- ring-opening reaction of cyclo[CCCHCHCH]* to adsorbed CCHCHCHC over Mo(110): rev-vdW-DF2 TS bond distance of the cleaving C–C bond 1.97 Å, magnitude of the imaginary vibrational wavenumber at the saddle point, slab kept rigid 401 cm-1, net QTAIM charge on the adsorbate in the transition state -1.52 e, ZPVE correction to the forward barrier height -0.09 eV
- CHC(a) → CH(a) + C(a) on the ruthenium (0001) surface: rev-vdW-DF2 TS bond distance of the cleaving C–C bond 2.12 Å, magnitude of the imaginary vibrational wavenumber at the saddle point, slab kept rigid 265 cm-1, net QTAIM charge on the adsorbate in the transition state -0.89 e, ZPVE correction to the forward barrier height -0.05 eV